Computed values

Crystal, Symmetry, Case, Theory, Result
tetragonal BaTa2O6, #123, -, SevenNet-l3i5 (machine-learned potential), formation energy -2.95 eV/atom
cubic RhRuAl2, #225, -, DFT-PBEsol, elastic constant C44 128.4 GPa; Poisson's ratio (Hill average) 0.253; longitudinal speed of sound in a polycrystal 6.912 km/s; transverse speed of sound in a polycrystal 3.975 km/s; elastic Debye temperature 557.5 K
trigonal Ti5MoAl2C4, #156, -, DFT-r2SCAN, density of states within about 0.4 eV of the Fermi level 0.316 states/eV per atom
orthorhombic Sc2SnTe4, #65, -, DFT-r2SCAN, volume 30.0 Å³/atom
rhombohedral Ga7P4N3, #160, -, PET-OMat-S (machine-learned potential), bulk modulus 91 GPa
tetragonal SrNbO3, #127, -, PBEsol+DMFT, calculated band gap 0.00 eV
Ba2Rh2Si3Ge3, C2, "-2.25% uniaxial strain along [001], other dimensions held", PET-OMAD-S (machine-learned potential), lowest optical phonon at the zone centre (negative if imaginary) 79.89 cm⁻¹
orthorhombic TiNb2VN4, #25, -, DFT-PBEsol, density of states within about 0.2 eV of the Fermi level 0.413 states/eV per atom; shear modulus (Hill average) 194.6 GPa; Young's modulus (Hill average) 486.8 GPa; Poisson's ratio (Hill average) 0.251; longitudinal speed of sound in a polycrystal 8.941 km/s; transverse speed of sound in a polycrystal 5.155 km/s
triclinic YSc3S8, #1, -, DFT-r2SCAN, mean distance from Sc to its 7 nearest neighbours 2.674 Å
Ba2ZnCdSn2, C2/m, -, r2SCAN+SOC, density of states within about 0.4 eV of the Fermi level 0.277 states/eV per atom
tetragonal TiGeO4, #88, -, DFT-r2SCAN, static dielectric constant 27.2
monoclinic SnPtS2Se2, #10, -, rev-vdW-DF2, calculated band gap 0.70 eV
monoclinic Ti2TaNbCu8, #12, under biaxial strain of +2% in the (010) plane, PET-OMAD-S (machine-learned potential), "energy relative to the unstrained cell 10.53 meV/atom; mean in-plane stress, positive in tension 6.257 GPa"
Cs3TaO2S2, Imm2, -, DFT-r2SCAN, mean electron effective mass 0.56 m_e
monoclinic Sr5CaAg4Zn2, #12, -, DFT-r2SCAN, volume 28.7 Å³/atom
Na3H2F, P-3m1, -, DFT-r2SCAN, highest zone-centre vibration of the computed cell 955.5 cm⁻¹